| compound | space group | case | observed | method | remark | result |
|---|---|---|---|---|---|---|
| WTeS | C2/m | isolated sheet, 2-layer | - | rev-vdW-DF2 | - | directionally averaged hole effective mass (harmonic mean) 1.113 mₑ |
| PtS | P42/mmc | (101) surface, 9.2 Å film | bulk PtS (tetragonal, B17, P42/mmc): optical gap = 0.8 eV (polycrystal) | PBE0@PBE | - | calculated lowest direct band-gap energy E_dir 2.079 eV |
| rock-salt BaS | Fm-3m | (1 1 0) facet, t_film = 13.3 Å | BaS (cubic, Fm-3m): electron affinity = 0.84 eV (800 K) | DFT (LDA) | - | conduction band minimum below the vacuum level 2.41 eV |
| Ga2AlN3 | P3m1 | substitutional zinc impurity at the aluminum site (Zn_Al) (site 2 of 2), 16.7% Zn doping | - | DFT-PBEsol | - | a-axis length 3.164 Å; lattice parameter c 15.44 Å; ⟨d⟩ from the doped site to its 4 NNs 2.019 Å; volumetric strain based on volume per atom 0.775 % |
| HfTi2N3 | P-3m1 | neutral missing nitrogen atom (v_N) (next to 3 Hf and 3 Ti), 24 atoms per supercell | - | DFT-PBEsol | - | density of states within about 0.4 eV of the Fermi energy 0.400 states/eV per atom |
| Zn5S2Se2Te | Imm2 | - | - | DFT-r2SCAN | - | calculated lowest direct band-gap energy E_dir 1.712 eV |
| TaGe2 | P6222 | - | - | AM05 | - | density of states within about 0.4 eV of the Fermi energy 0.328 states/eV per atom |
| Hf2Sn2Se3S5 | Cm | - | - | HSE03 | doubtful: the step to a band edge, which was taken from another method's bands, may not hold here | calculated Eg 0.00 eV |
| AlBN2 | P3m1 | (11-20) surface, 8.6 Å film | - | DFT (LDA) | doubtful: it includes the strain energy of another functional's geometry | γ_surf 1.23 J/m² |
| SrCd | Pm-3m | - | - | SCAN | - | density of states within about 0.4 eV of the Fermi energy 0.687 states/eV per atom |
| Cu2Sb | - | (100) film, about 8 Å thick, with Ag for the outermost Cu | - | DFT-PBE | - | work function Φ 4.42 eV |
| ThCr2Si2-type BaRu2As2 | I4/mmm | (101) surface, 7.8 Å film | - | DFT (LDA) | doubtful: it includes the strain energy of another functional's geometry | γ_surf 1.56 J/m² |
| Ga6Se3Te2S | - | sheet | - | revPBE | doubtful | valence band maximum below the vacuum level 5.47 eV |
| TiSSe | P-3m1 | - | - | r2SCAN+D3(BJ) | - | a-axis length 3.466 Å; lattice parameter c 11.74 Å |
| Fe2CoNi | P4/mmm | (1 1 0) facet, t_film = 3.4 Å | - | DFT-PBE | - | magnetization M 2.01 μ_B/atom |
| Zn4Si3GeN8 | P1 | neutral N vacancy (site 2 of 8), 32-atom cell | - | DFT (LDA) | - | cell spin magnetic moment 0.998 μB; maximum local spin moment 0.272 μB |
| β-Sn3N4 | P63/m | B substituting for Sn, 1 in 12 | - | DFT-r2SCAN | - | lattice parameter c 3.393 Å; ⟨d⟩ from the doped site to its 4 NNs 1.631 Å; volumetric strain based on volume per atom -9.625 % |
| B2 CaCd | Pm-3m | (1 1 0) facet, t_film = 10.7 Å | - | DFT-PBEsol | - | work function Φ 3.22 eV |
| KAgGeF6 | F-43m | substitutional antimony impurity at the germanium site (Sb_Ge), sublattice concentration 1/4 | - | DFT-PBE | - | cell spin magnetic moment 0.983 μB; maximum local spin moment 0.200 μB |
| MgZn4SSe4 | Cm | substitutional tellurium impurity at the selenium site (Te_Se) (site 3 of 4), sublattice concentration 1/12 | - | PW91 | - | calculated largest energy gap near the Fermi level 1.154 eV; calculated energy gap between occupied and unoccupied states 1.154 eV |
| Ti5Si3C | P63/mcm | - | - | DFT-PBE | - | density of states within about 0.4 eV of the Fermi energy 0.567 states/eV per atom |
| Cs2YAgF6 | Fm-3m | (1 1 0) facet, t_film = 10.0 Å | - | DFT-PBE | - | γ_surf 0.23 J/m² |
| epsilon-Ti2N | - | (0 0 1) facet, t_film = 7.5 Å | - | DFT-PBE | - | work function Φ 2.89 eV |
| Pd4S | P-421c | - | - | DFT-r2SCAN | - | density of states within about 0.2 eV of the Fermi energy 0.476 states/eV per atom |
| ordered Ta0.5Nb0.5Se4 | P422 | (1 0 0) facet, t_film = 12.0 Å | - | DFT-PBE | - | work function Φ 5.21 eV |
| PtNiGeSi | Pmn21 | - | - | DFT-r2SCAN | - | density of states within about 0.2 eV of the Fermi energy 0.248 states/eV per atom |
| PbSnZnSe3 | P3m1 | neutral missing zinc atom (v_Zn), 24 atoms per supercell | - | rev-vdW-DF2 | - | mean outward NN displacement Δr around the defect 0.142 Å; max. displacement of host atoms 0.236 Å |
| Ta4Nb4C7P | Imm2 | - | - | rev-vdW-DF2 | doubtful: it includes the strain energy of another functional's geometry | formation energy referenced to the Pmm2 phases of TaNbP2 and TaNbC2 73.29 meV per atom |
| InGaAlN3 | P3m1 | (11-20) surface, 9.9 Å film | - | HSE06@PBE | - | calculated Eg 1.97 eV |
| BeZnO2 | I-42d | (1 1 0) facet, t_film = 7.6 Å | - | PET-OMAD-S (machine-learned potential) | - | γ_surf 1.26 J/m² |
| B2 NiAl | Pm-3m | - | a = 2.887 Å (B2) | DFT-PBEsol | - | a-axis length 2.863 Å |
| zinc-blende SiGe | F-43m | In substituting for Si, 1 in 27 | - | DFT-PBEsol | - | a-axis length 5.560 Å; ⟨d⟩ from the doped site to its 4 NNs 2.546 Å; volumetric strain based on volume per atom 1.071 % |